First-principles data

At the HSE06+D3(BJ) level, interstitial O near the interface of amorphous HfO2 on monolayer WS2 (0.3 Å into the monolayer WS2 from interface 1, bonded to 3 Hf at charge +1, bonded to 3 Hf at charge -2, Fermi level at the VBM of monolayer WS2, against O2 molecules) (remark: one site in one model; the defect moves or rebonds away from this site; its depth differs with its charge; not checked against measurements) shows an E^f (q = +1) of 0.29 eV. According to DFT-PBEsol, the band of the Si-N stretch of NH2 bonded to Hf and Si (one mode per cell) at the reacting site before the step N-Hf(NH2)(NMe2)2* + NH3 → N-Hf(NH2)2(NMe2)* + HNMe2 (earlier: Hf(NMe2)4 binds at N-H and loses NMe2 as HNMe2, then NH3 replaces the grafted group's NMe2 with NH2, releasing HNMe2) on (0001)-oriented β-Si3N4 with 6.0 NH2 and 6.0 NH surface species per nm² (1.5 nm² cell) (remark: such values missed their lab check in r2SCAN+rVV10) has a harm. freq. of 778 1/cm. According to r2SCAN+rVV10, an O atom (in C3H6O; bonded to C, and to Ti of the surface; accepting an H bond from O) of reacted acetone (turned into C3H7O2 (with OH from the slab, on Ti)) on anatase TiO2(001) hydroxylated to 4.7 terminal OH groups/nm² (coverage 0.78 per nm²) (remark: the real surface's full reconstruction is left out; other products may be lower) has an internuclear distance of the oxygen-carbon bond of 1.43 Å, a bond length between adsorbate O and surface Ti of 1.82 Å, an accepted H-bond length (H···acceptor, O donor) of 1.65 Å and a height relative to the topmost heavy atom of the surface before adsorption of 0.0 Å. At the r2SCAN on HSE06 geometries level, N on C's site next to Si on C's site in 4H-SiC (space group P63mc) (4H polytype, charge 0, spin 1/2, on the hexagonal site of C and the quasi-cubic site of C, about Cs symmetry, nucleus: N with 4 Si at 1.88 to 1.91 Å, part of the defect, 1.91 Å from the atom with the most spin) (remark: this charge is never the stable one) shows a ¹⁴N nuclear quadrupole coupling constant of -0.88 MHz and an integrated spin magnetization in the atom's Voronoi volume of 0.062 electrons. At the LAK on r2SCAN geometries level, a Ga atom (with a share of the trapped electrons; neighbours O at 1.88, 1.93 and 2.02 Å; nearest metal Zn at 2.65 Å; 1.6 Å from the defect) at an O vacancy (charge 0; the missing O was bonded to 1 In, 1 Ga and 1 Zn; nearest metals Zn at 1.6 Å, Ga at 1.6 Å, In at 2.2 Å, Ga at 3.2 Å and Ga at 3.7 Å) in amorphous In-Ga-Zn oxide (In:Ga:Zn = 3:2:1) (remark: such values missed their lab check; a learned potential made the glass) shows a ⁷¹Ga quadrupole coupling C_Q (eQV_zz/h) of 18.4 MHz and an electric field gradient asymmetry parameter of 0.75. At the ωB97X-D3(BJ) level, the transition state of the gas-phase protolysis Rh(CH2CHCH2)(CO)2 + CH3CH2OH → Rh(CH3CH2O)(CO)2 + CH3CHCH2 (singlet path) shows a H···C separation in the nascent bond of 1.32 Å and a Mayer bond order of the forming H-C bond of 0.59. At the DFT-HSE06 level, the V_Zn defect in TeZn (space group F-43m) (in its lowest form at each charge) (remark: not checked against measurements) shows a triply degenerate eigenvalue of the elastic dipole tensor (q = -2, EF = Ev, > 0 for dilatation of the crystal) of -5.0 eV. According to r2SCAN on HSE06 geometries, the (V_Ga–S_N) defect complex in wurtzite GaN (charge 0, spin 1, about C1 symmetry, nucleus: N with 3 Ga at 1.93 to 1.94 Å, with the most spin, mean of 2 alike) (remark: in a test radical the isotropic part was over 25% off the all-electron value) has an isotropic ¹⁴N hfcc of 30.9 MHz and a nitrogen-14 anisotropic hyperfine parameter (A∥ − a)/2 of 18.9 MHz. At the r2SCAN molecular dynamics level, one impact of a neutral 25 eV Ar atom on Si(100)-(2×1), with one H on each dimer atom, after adding 2.5 HCl per nm² (incident along the normal, on a line that passes 0.89 Å from H 0.8 Å below the top and 0.40 Å from Si 2.1 Å below the top, slab at 0 K, depths below the host's highest atom, negative above it) (remark: one trajectory, not a mean) shows a slab kinetic energy at 35.1 fs of 9.68 eV, a slab kinetic energy at 56.8 fs of 15.38 eV, a slab kinetic energy at 131.9 fs of 5.74 eV, a slab kinetic energy at 209.3 fs of 8.13 eV, a slab kinetic energy at 296.5 fs of 7.15 eV and a slab kinetic energy at 353.7 fs of 7.94 eV. At the G0W0@ωB97X-D3(BJ)//ωB97X-D3(BJ) level, gaseous CoCp(C2H4)2 (name: (cyclopentadienyl)bis(ethylene)cobalt) (remark: not checked against measurements) shows an electron binding energy of occupied level 13, numbered downward from the highest with degenerate levels taken together of 13.9 eV, an electron binding energy of occupied level 14, numbered downward from the highest with degenerate levels taken together of 14.1 eV, an electron binding energy of occupied level 15, numbered downward from the highest with degenerate levels taken together of 14.3 eV, an electron binding energy of occupied level 16, numbered downward from the highest with degenerate levels taken together of 15.0 eV, an electron binding energy of occupied level 17, numbered downward from the highest with degenerate levels taken together of 16.0 eV and an electron binding energy of occupied level 18, numbered downward from the highest with degenerate levels taken together of 17.6 eV. According to harmonic transition-state theory on r2SCAN+rVV10//rev-vdW-DF2, the surface reaction CH3OH_ads → CH3O_ads + H_ads on Ir(211) with 9.1 × 10¹⁴ cm⁻² of preadsorbed CO (1.09 nm² cell) (remark: the same calculation in rev-vdW-DF2 missed its lab check on clean surfaces' barriers) has a log10 of the rate constant of the forward reaction in s⁻¹ at 200 °C of 5.4, a log10 of the rate constant of the forward reaction in s⁻¹ at 300 °C of 6.6, a log10 of the rate constant of the forward reaction in s⁻¹ at 400 °C of 7.5 and a log10 of the reverse rate coefficient in s⁻¹ per surface site at 300 °C, for unit coverages of the reacting species of 9.4. At the r2SCAN on r2SCAN+rVV10 geometries level, a free-standing (111) slab of monoclinic (P21/c) ZrO2 with 6 cation layers (bare, doped with 2 La for Zr and 1 O vacancy per 49 Å² cell, dopants in the second cation layer) (remark: the same calculation in r2SCAN+rVV10 missed its lab check) shows a segregation energy, E(La at site) − E(La at slab centre) of -0.646 eV per La. At the r2SCAN+rVV10 on r2SCAN geometries level, a single La impurity atom in glassy SiOₓ with x = 1.75 (Fermi level at mid-gap) (remark: not checked against measurements; the glass is a bond-switching model) shows an energetically favoured charge state of 1 e. According to r2SCAN on r2SCAN+rVV10 geometries, the reaction Hf-N + HCl → Hf-Cl + H-N of one molecule with one Hf-N bond in amorphous Hf2Si2O5N2 (at one 2.01 Å bond picked for a low transition state, with the attacked Hf bonded to 3 O and 2 N, and the leaving N to 4 Hf at angles of 96°, 103° and 151° to the bond) (remark: the same calculation in r2SCAN+rVV10 missed its lab check on reaction energies; a learned potential made the glass; other bonds change too; the search is unsure in glasses with a metal; the molecule falls apart with no barrier; the attacked bond doesn't fully break) has an energy of reaction from the separated gas molecule and glass, negative when energetically favored of -0.86 eV. At the rev-vdW-DF2//r2SCAN+rVV10 level, the reaction HCl(g) → HCl(surface, split or whole) on hydroxylated, reconstructed tetragonal SrTiO3(001) with a SrO termination, twofold Sr-bridging OH and lattice OH, after adsorbing 3.3 HCl per nm² (1.21 nm² cell) (remark: not checked against measurements; a rebuilt layer, which a real surface needn't reach) shows an integral reaction energy at this coverage, averaged from zero coverage of -1.75 eV and an avg. reaction energy, initial coverage 1.7 nm⁻², final coverage as stated of -1.61 eV. According to r2SCAN on HSE06 geometries, In on P's site in zinc-blende InP (space group F-43m) (charge 0, spin 1, about C3v symmetry, nucleus: P with 4 In at 2.55 to 2.56 Å, 8.37 Å from the atom with the most spin, mean of 6 alike) has an integrated spin magnetization in the atom's Voronoi volume of 0.019 electrons. According to HSE06 (partly with r2SCAN force constants) + T-matrix and Boltzmann transport, Fe on Ga's site in beta-Ga2O3 (space group C2/m) (octahedral Ga site, charge +1, 2 unpaired electrons, no free-carrier scattering, 1e20 defects/cm³) (remark: the same calculation in r2SCAN missed its lab check on dopants that give free carriers; the defect's scattering is probably a little low; leaves out scattering by the defect's spin or reorientation; the change in the bonds probably reaches beyond the atoms calculated; the longest shear waves are probably too slow) has an average phonon-defect scattering rate at 1 THz of 0.072 ns⁻¹. At the DFT-r2SCAN level, a single B atom inserted into amorphous TiSi (in one cell, at the highest saddle of the easiest endless path, with nearby atoms Si 1.93, Si 2.01, Ti 2.27, Ti 2.38, Ti 2.42, Ti 2.58, Ti 2.85 Å away, without zero-point energy) (remark: not checked against measurements; for H in metallic glasses such barriers are mostly above the measured ones; a learned potential made the glass) shows a permeation activation energy per atom, from α-rhombohedral B of 1.44 eV and an activation barrier for diffusion of 2.20 eV. According to HSE06 on r2SCAN+rVV10 geometries, antipolar o-HfO2 (Pbca) with Ce substituted at 6.25% of the cation sites (clamped to the polar phase's (001) plane at +3% biaxial strain, in its own lowest orientation, one quasi-random Hf30Ce2O64 cell) (remark: not checked against measurements) has an energy of the highest filled state with respect to the polar Pca2_1 film's, with the anions as the alignment reference of -0.05 eV and a ΔEC relative to the polar Pca21 film (aligned at the anions) of 0.08 eV. According to rev-vdW-DF2, the band of the Si-O stretch of OH bonded to Si (mixed with the bend of OH bonded to Si; motion of the slab's own bonds; the lower in wavenumber of 2 such; 2 modes per cell) at the reacting site after the step Ru(chd)(CO)3 → Ru(chd)(CO)2* + CO (chd = 1,3-cyclohexadiene) on hydroxylated α-cristobalite SiO2(101) (single silanols, 4.9 OH/nm²) (1.6 nm² cell) (remark: the product may have lower forms) has a ⟨d⟩ of the stretching bonds of 1.642 Å. According to rev-vdW-DF2//r2SCAN+rVV10, the reaction Ga(CH3)3(g) → Ga(CH3)2* + CH3* (dissociative adsorption; Ga(CH3)2 goes to the In adatom and CH3 to the In rest atom) at an adatom and the nearest rest atom (bare In and bare In) on clean InN(0001) with a 2×2 In-adatom reconstruction (1.30 nm² cell) (remark: not checked against measurements; its electronic state is in doubt) has a ΔE_rxn from the separated reactants to the product of -0.95 eV. According to DFT-PBEsol, the band of the up-and-down vibration of H bonded to three Ru (mixed with the in-plane vibration of H bonded to three Ru; one mode per cell) at the reacting site after the step C5H5* → C5H4* + H* (earlier: Cp is adsorbed alone) on clean (0001) surface of ruthenium (1.0 nm² cell) (remark: such values missed their lab check in r2SCAN+rVV10; the product may have lower forms) has a harm. freq. of 1185 1/cm. According to PBE0-D3(BJ)//ωB97X-D3(BJ), the gas-phase dissociation WO2(NEt2)2 → WO2(NEt2) + NEt2 (remark: not checked against measurements) has a bond dissociation energy at 0 K of 3.80 eV. At the PBE0-D3(BJ)/SMD//B3LYP-D4 level, the aqueous cleavage of the Si-C bond of SiF3-CH2Cl (a cluster model of a low-k film, as made or after a plasma) by F⁻ (3 further explicit waters, etchant at 1 mol/L, associative path) (remark: this method missed its lab check) shows a Gibbs free energy barrier at 25 °C (largest rise from the reactants or any preceding minimum) of 111.5 kJ mol⁻¹ and a log10 of the pseudo-first-order Eyring rate constant per bond in s⁻¹ at 25 °C and 1 mol/L etchant of -6.7. According to HSE06 on r2SCAN geometries, a Ga atom (bonded to 4 O; 2.66 Å from the defect) at an O vacancy holding two H (charge 0; as two H on metals; the missing O was bonded to 1 Ga and 3 Zn; nearest metals Zn at 1.6 Å, Ga at 2.0 Å, Zn at 2.2 Å, Zn at 2.3 Å and Ga at 3.3 Å) in amorphous Ga-Zn-O with Ga:Zn = 1:5 (remark: such values missed their lab check; a learned potential made the glass) has a ⁷¹Ga quadrupole coupling C_Q (eQV_zz/h) of 15.2 MHz. According to DFT-r2SCAN, Nb5B6 (space group Cmmm) (with the a axis shorter than b) (remark: not checked against measurements) has a fraction of the Fermi surface area on open sheets of 72 % and a closed electron pocket share of the Fermi surface area of 28 %. At the r2SCAN+rVV10 level, a Cl atom (in Cl3Si; bonded to Si; accepting 2 H bonds from N; one of 3 alike) of the adsorbed product of the step N-H* + SiCl4 → N-SiCl3* + HCl on TiN(111), with a full layer of NH in the places of the next N (coverage 1.08 per nm²) (remark: an idealized termination; the product may have lower forms) shows an internuclear distance of the chlorine-silicon bond of 2.08 Å, a shortest H···acceptor distance among hydrogen bonds accepted from N of 2.45 Å and a height relative to the topmost heavy atom of the surface before adsorption of 2.8 Å. According to HSE06 ΔSCF on r2SCAN+rVV10 geometries, a C atom (in C3H7AlO; bonded to 3 H and C; 0.7 Å above the adsorbate-free surface's top heavy atom) of the adsorbed product of the step O-H* + O-AlMe(OiPr)* → (O)2Al(OiPr)* + CH4 (earlier: AlMe2(OiPr) monomer binds at O-H and loses Me as CH4) on OH-terminated amorphous Ta2O5 (4.7 OH nm⁻²) (coverage 0.79 per nm²) (remark: not checked against measurements; one small patch, and a learned potential made the glass; the surface is metastable, as it has a lower form; the product may have lower forms) has a C 1s CLS (zero at C attached to 3 H and C in gas-phase Me2AlOiPr) of -1.00 eV. According to RPBE, a Ga dangling bond (backed by three N) near the interface of SiO2 on the polar faces of GaN (0.7 Å into the GaN from interface 1, the Ga face, (0001), of GaN against SiO2, total charge 0, reaction: among the atoms of Ga-H + H′2, a step that breaks Ga-O, Ga-H and H-H and forms Ga-H and H-H) (remark: one path at one site in one model; not checked against measurements) has an initial-state energy relative to the isolated neutral passivated site and gas-phase H2 of 0.28 eV. According to ωB97X-D3(BJ), gaseous NbF5(NMe3) (name: pentafluoro(trimethylamine)niobium) has a Nb partial atomic charge (Hirshfeld) of 1.02 e, a minimum Hirshfeld charge on a single F atom of -0.26 e, a max. Hirshfeld charge on one F atom of -0.23 e and a Hirshfeld charge on the trimethylamine ligand of 0.23 e. At the DFT-HSE06 level, N on O's site next to Sc on Zr's site in monoclinic ZrO2 (space group P21/c) (in its lowest form at each charge) (remark: the spin is unsure; not checked against measurements) shows a relaxation volume in charge state +2 with the Fermi level at the valence band maximum of 1.4 Å³, a relaxation volume of the defect with charge +2, electron chemical potential at the CBM of 0.3 Å³, a ∂E^f/∂ε_biax, (001) plane, tensile ε > 0, q = +2, EF = VBM of 11 meV/% and a dE_f/dε (uniaxial stress ∥ [100], tensile ε > 0, q = +2, EF = E_VBM) of -14 meV/%. According to LDA on r2SCAN+rVV10 geometries, a free-standing (0001) film of 6 cation layers cut from hexagonal (P-3m1) La2O3 (indexed on a 3.9 × 3.9 × 6.1 Å cell, 2×2 cell, bare, doped with 1 Al for La per 53 Å² cell, dopants in the outermost cation layer) (remark: the same calculation in r2SCAN+rVV10 missed its lab check; includes a lasting rearrangement of the host) has an Al segregation energy with respect to the middle of the slab (negative values favor segregation) of -0.567 eV per Al.